Simulation summary

Task: estimate the LDA result for molybdenum diphosphide (MoP2) (space group C2/m, #12).
Answer: DOS within ~0.2 eV of EF 0.251 states/eV per atom

Task: estimate the PBEsol+U result for TiSiO4 (space group P2) (-1.5% biaxial strain in the (100) plane) (remark: doubtful).
Answer: electron band mass 7.73 m₀